1. rhombohedral NbLiO3 (#161), LiNbO3-type structure, in biaxial tension in (11-20), equal strains in the plane, free along its normal: r2SCAN (remark: past the first instability in r2SCAN) length of the most stretched Li–O bond at 16% biaxial strain 3.449 Å